We ran r²SCAN+rVV10 on Ba$_{3}$Pt$_{2}$ (R$\bar{3}$m) and found that its wavelength of the reflectance dip is 600 nm and its reflectivity at the bottom of the spectral dip is 22 %.

When Fe$_{2}$Ti$_{3}$P$_{6}$O$_{24}$Te (P1) is calculated with hybrid DFT (HSE06), the highest Fe on-site moment magnitude within atom-centered spheres is 3.54 Bohr magnetons and the highest Ti on-site moment magnitude within atom-centered spheres is 0.70 Bohr magnetons.